formula; space group; method; total magnetic moment per atom [Bohr magnetons per atom]
tetragonal Na3RuH7; P42/mnm, tetragonal; HSE06; 0.0
hexagonal AcAu3; P63/mmc, hexagonal; r2SCAN; 0.0
Cu2HgSnTe3S; Cm; r2SCAN; 0.0
Ruddlesden-Popper Sr3Mo2O7; I4/mmm; r2SCAN; 0.0